Formula	Space group	Case	Functional	Shortest Cl-Mo distance [Å]	Shortest Cl-C distance [Å]	Distance of Cl from the nearest ideal Mo site [Å]	Length of Cl's hop [Å]
orthorhombic Mo₂C	Pbcn, no. 60	Clᵢ migration, at the highest saddle for diffusion along [001], Cl next to 6 Mo and 4 C	r2SCAN meta-GGA	2.26	2.55	1.74	1.12